Simulation summary

formula, case, theory, remark, result
HfO₂/SiO₂/Si₀.₇₅Ge₀.₂₅(001) (channel strained to Si), "model's only Si atom bonded to two Si, one Ge and one H in the Si0.75Ge0.25 in a stack", PBEsol on HSE06 geometries, atoms' shifts narrowly missed their lab check; one small model of the interface; the alloy is an ordered stand-in; the frozen core made Si's shifts 12% too large in test molecules, initial-state Si 2p binding-energy shift (relative to the mean line inside the Si0.75Ge0.25) -0.01 eV
SiO2 on Si(001) under 1.5% biaxial tension, model's only Si atom bonded to three O and one H in the amorphous SiO2 in a stack, PBEsol on HSE06 geometries, atoms' shifts narrowly missed their lab check; one small model of the interface; the frozen core made Si's shifts 12% too large in test molecules; includes this model's interface dipole, initial-state Si 2p binding-energy shift (relative to the mean line inside the Si) 1.14 eV
HfO2/nitrided SiO2 on Si(001), model's only Si atom bonded to three O and one N in the amorphous SiO2 on the channel's lower face in a stack, PBEsol on HSE06 geometries, atoms' shifts narrowly missed their lab check; one small model of the interface; the frozen core made Si's shifts 12% too large in test molecules; includes this model's interface dipole, initial-state Si 2p binding-energy shift (relative to the mean line inside the Si) 1.19 eV
SiO2 on Si0.75Ge0.25(001) strained to Si, model's only Si atom bonded to three O and one Ge in the Si0.75Ge0.25 in a stack, PBEsol on HSE06 geometries, atoms' shifts narrowly missed their lab check; one small model of the interface; the alloy is an ordered stand-in; the frozen core made Si's shifts 12% too large in test molecules, initial-state Si 2p binding-energy shift (relative to the mean line inside the Si0.75Ge0.25) 1.68 eV
Si₂N₂O on (001)-oriented Si, model's only Si atom bonded to three Si and one O in the Si in a stack, PBEsol on HSE06 geometries, atoms' shifts narrowly missed their lab check; one small model of the interface; the frozen core made Si's shifts 12% too large in test molecules, initial-state Si 2p binding-energy shift (relative to the mean line inside the Si) 0.89 eV
Mo(110)/a-SiO₂/Mo(110) stack with 1.8 extra O atoms per nm², model's only Si atom bonded to four Mo and two O in the amorphous SiO2 in a stack, PBEsol on r²SCAN geometries, "atoms' shifts narrowly missed their lab check; one small model of the interface; the stack has a lower, rebuilt form; the shift's zero is unsure by a few tenths of an eV; the frozen core made Si's shifts 12% too large in test molecules", initial-state Si 2p binding-energy shift (relative to the mean line 3 to 5.5 Å from the metal in the amorphous SiO2) -0.88 eV
HfO₂/SiO₂/Si₀.₅Ge₀.₅(001) (channel strained to Si), model's only Si atom bonded to three Si and one O in the Si0.5Ge0.5 in a stack, PBEsol on HSE06 geometries, atoms' shifts narrowly missed their lab check; one small model of the interface; the alloy is an ordered stand-in; the frozen core made Si's shifts 12% too large in test molecules, initial-state Si 2p binding-energy shift (relative to the mean line inside the Si0.5Ge0.5) 0.35 eV
Si4O5N2 on Si(001), model's only Si atom bonded to three N and one Si in the Si in a stack, PBEsol on HSE06 geometries, atoms' shifts narrowly missed their lab check; one small model of the interface; the frozen core made Si's shifts 12% too large in test molecules, initial-state Si 2p binding-energy shift (relative to the mean line inside the Si) 1.38 eV